Compound, Space group, System, Theory, Result, measured
orthorhombic Al2CO, Pna21, -, the RPA on formation and cohesion (on r²SCAN's orbitals), formation energy E_f at the RPA level -1.52 eV atom⁻¹; RPA cohesive energy 5.52 eV atom⁻¹, -
Sc2PtAl, Fm-3m, (110) surface, r2SCAN, electron work function 3.78 eV, -
trigonal PbGe2O6, P321, -, r2SCAN, calculated energy band gap 0.82 eV, -
wurtzite AlAs, P63mc, -, r2SCAN, calculated energy band gap 2.13 eV, AlAs (F-43m): band gap = 2.16 eV (approximate)
triclinic Ti3Se7, P-1, -, r²SCAN+rVV10, shear modulus μ 23 GPa; E 60 GPa, -
monoclinic Nb2SiO7, P2/c, -, r²SCAN+rVV10, formation energy from the elements -2.92 eV atom⁻¹, -
rhombohedral Co2Al2S5, R3m, -, r²SCAN+rVV10, mean atomic volume 17.6 Å³/atom, -
Ti2VMoTe5, P-1, -, r²SCAN+rVV10, density ρ 6.62 g cm⁻³; energy relative to the most stable decomposition products 66 meV atom⁻¹; E_coh per atom 4.33 eV atom⁻¹; total density of states (TDOS) at EF 0.15 per eV per atom, -
orthorhombic W4MnSi2, Cmmm, -, r2SCAN, max. atomic moment 1.93 Bohr magnetons; μ0M 0.00 T; absolute value of the spin polarization at EF 0.00 %; energetic preference for ferromagnetism over the lowest-lying alternative ordering -39 meV per magnetic atom, -
InRhVO6, P-1, -, r2SCAN, density ρ 6.21 g cm⁻³; energy relative to the most stable decomposition products 65 meV atom⁻¹; E_coh per atom 5.06 eV atom⁻¹; total density of states (TDOS) at EF 0.13 per eV per atom, -
AlB2-type ZrB2, P6/mmm, -, r2SCAN, shear modulus μ 237.5 GPa; E 538 GPa, "shear modulus = 220 GPa (ceramic), Young's modulus = 503 GPa (297 K)"
Zr2Co2NiCuAl2, R3m, -, PBEsol, formation energy from the elements -0.48 eV atom⁻¹, -